First-principles data

NbRuCu (I4mm); r²SCAN; phonon-limited in-plane resistivity ρab at 300 K: 66.57 micro-ohm cm; phonon contribution to the c-axis resistivity at 300 K: 52.18 micro-ohm cm; EPC constant λ: 1.290; average distance an electron travels between collisions at 300 K: 17.56 nm